First-principles data

Formula, Theory, Remark, High-frequency dielectric constant, Static dielectric constant (electronic + ionic)
a-HfO2-Al2O3 (molar ratio 71:29), r2SCAN+rVV10, a learned potential made the glass, 3.82, 15.5
a-Nb2O5-TiO2-WO3-SiO2 (molar ratio 28.2:48.7:14.1:9), r2SCAN+rVV10, a learned potential made the glass, 4.53, 21.3
a-TiO2-La2O3 (molar ratio 92.5:7.5), r2SCAN+rVV10, a learned potential made the glass, 5.35, 32.3
a-Al2O3-SiO2 (molar ratio 43.9:56.1), r2SCAN+rVV10, a learned potential made the glass, 2.55, 6.49
a-HfO2-Al2O3-ZrO2 (molar ratio 71.7:15.6:12.7), r2SCAN+rVV10, a learned potential made the glass, 4.16, 18.8
amorphous Zn58Ga24Si18 oxide, r2SCAN+rVV10, a learned potential made the glass, 3.37, 11.2
a-(SiO2)0.705(CaO)0.104(Na2O)0.132(MgO)0.059, r2SCAN+rVV10, a learned potential made the glass, 2.32, 6.22
amorphous La66Al34 oxynitride with 16% N, r2SCAN+rVV10, a learned potential made the glass, 4.25, 21.7
a-ZnO-SnO2-Al2O3 (molar ratio 63.2:33.2:3.6), r2SCAN+rVV10, a learned potential made the glass, 4.14, 13.9
a-Te41As37Sb22, r2SCAN+rVV10, a learned potential made the glass, 18.7, 34.5
a-SiO2-B2O3-ZrO2 (molar ratio 81.9:6.4:11.7), r2SCAN+rVV10, a learned potential made the glass, 2.38, 4.83
a-Al0.8Si0.12B0.08ON0.37, r2SCAN+rVV10, a learned potential made the glass, 3.13, 8.74
a-SnO2-Ga2O3-ZnO (molar ratio 51.9:23.5:24.7), r2SCAN+rVV10, a learned potential made the glass, 4.04, 13.8
a-Bi2O3-Nb2O5-Ta2O5-TiO2 (molar ratio 65.4:13.1:8.4:13.1), r2SCAN+rVV10, a learned potential made the glass, 5.11, 31.7
a-Si0.76La0.18Al0.06O0.6N0.86, r2SCAN+rVV10, a learned potential made the glass, 3.75, 11.6
a-SiO2-Al2O3-B2O3 (molar ratio 68.4:23.7:7.9), r2SCAN+rVV10, a learned potential made the glass, 2.30, 4.77
a-SiO2-B2O3-Al2O3 (molar ratio 62.1:22.1:15.9), r2SCAN+rVV10, a learned potential made the glass; the cells have voids, 2.20, 4.22
a-SiO2-CaO (molar ratio 77:23), r2SCAN+rVV10, a learned potential made the glass, 2.38, 5.65
a-As48Se35In17, r2SCAN+rVV10, a learned potential made the glass, 11.2, 19.1
a-TiO2-PbO (molar ratio 80:20), r2SCAN+rVV10, a learned potential made the glass, 5.42, 32.2
amorphous Si80Al20 oxynitride with 80% N, r2SCAN+rVV10, a learned potential made the glass, 3.79, 8.22
amorphous Ge28Si23Se49, r2SCAN+rVV10, a learned potential made the glass, 8.22, 13.2
a-Se60Ge21Sb10Te9, r2SCAN+rVV10, a learned potential made the glass, 7.70, 12.2
a-Se55Ge32As13, r2SCAN+rVV10, a learned potential made the glass, 8.33, 11.9
a-Si0.75La0.25O0.46N0.94, r2SCAN+rVV10, a learned potential made the glass, 4.09, 13.3
a-SiO2-Al2O3-CaO (molar ratio 69.8:18.3:11.8), r2SCAN+rVV10, a learned potential made the glass, 2.33, 5.77
a-La2O3-Al2O3-ZrO2-HfO2 (molar ratio 60.9:13:17.4:8.7), r2SCAN+rVV10, a learned potential made the glass, 4.14, 26.5
a-Ta2O5-SiO2-TeO2 (molar ratio 47.1:44.1:8.8), r2SCAN+rVV10, a learned potential made the glass, 3.57, 13.2
a-TiO2-Al2O3 (molar ratio 67.5:32.5), r2SCAN+rVV10, a learned potential made the glass, 4.28, 17.4
a-Si0.1B0.42C0.41H0.07 (ρ = 2.721 g/cm³), r2SCAN+rVV10, a learned potential made the glass; the glass is under strong stress, 9.18, 14.2
a-Al2O3-TiO2 (molar ratio 43.9:56.1), r2SCAN+rVV10, a learned potential made the glass, 3.94, 17.1
a-Si0.78B0.22O0.85N0.69, r2SCAN+rVV10, a learned potential made the glass; the cells have voids, 2.98, 5.74